DFT results

| compound | symmetry | theory | remark | highest Γ-point phonon frequency [cm-1] |
|---|---|---|---|---|
| Pd3In | #221 | DFT (r2SCAN) | without LO-TO splitting | 196 |